Computed values

Task: estimate the SOGGA result for a neutral Co vacancy defect (next to 5 Co, 4 Mn and 3 Ni) in Mn2Fe3Co4Ni3 (space group No. 8) (36-atom cell, from the pure elements) (remark: doubtful: it includes the strain energy of another functional's geometry).
Answer: ΔE_f 2.51 eV

Task: estimate the DFT (r2SCAN) result for a neutral Si vacancy defect (site 4 of 4) in NbSi4C5 (space group No. 156) (70-atom cell, from the pure elements).
Answer: ΔE_f 7.59 eV

Task: estimate the hybrid DFT (HSE06) result for a neutral Cu vacancy defect in cubic potassium trifluorocuprate(II) (40-atom cell, from the pure elements) (remark: doubtful: it includes the strain energy of another functional's geometry).
Answer: ΔE_f 1.49 eV

Task: estimate the hybrid DFT (HSE06) result for a neutral O interstitial in Sr4Zn (space group I4/mmm) (25-atom cell, Zn-rich) (remark: doubtful: it includes the strain energy of another functional's geometry).
Answer: ΔE_f -5.13 eV

Task: estimate the PET-OMat-S (machine-learned potential) result for a neutral Li vacancy in LiCl (space group F-43m) (54-atom cell, Cl-rich).
Answer: ΔE_f -0.17 eV

Q: What does DFT (PBEsol) give for a neutral Pd-on-Cl antisite in a sheet of PdCl2 (36-atom cell, Pd-rich)?
A: The ΔE_f is 2.70 eV.

Q: What does optB88-vdW give for a neutral Ge vacancy defect (next to 6 Zr) in HfZrCGe (space group No. 187) (32-atom cell, from the pure elements) (remark: doubtful: it includes the strain energy of another functional's geometry)?
A: The ΔE_f is 2.21 eV.

Q: What does OFR2 give for a neutral Se vacancy defect in Tl2SeCl2Br4 (space group No. 87) (36-atom cell, from the pure elements) (remark: doubtful: it includes the strain energy of another functional's geometry)?
A: The ΔE_f is 3.45 eV.

Task: estimate the MACE-MPA-0 (machine-learned potential) result for a neutral H interstitial in VPt4Ni3 (space group No. 139) (32-atom cell, from the pure elements).
Answer: ΔE_f 0.19 eV

Q: What does DFT (PBEsol) give for a neutral Cu vacancy defect (7-fold site) in SrCu3Ge2 (space group No. 194) (36-atom cell, from the pure elements)?
A: The ΔE_f is 0.67 eV.

Task: estimate the r2SCAN+D3(BJ)-ATM result for a neutral In antisite on the P site (site 2 of 5) in In5AlP5Sb (space group No. 156) (48-atom cell, from the pure elements).
Answer: ΔE_f 2.81 eV

Q: What does BEEF-vdW give for the neutral La self-interstitial in LaAgCuGe2 (space group No. 119) (25-atom cell, from the pure elements) (remark: doubtful: it includes the strain energy of another functional's geometry)?
A: The ΔE_f is 4.52 eV.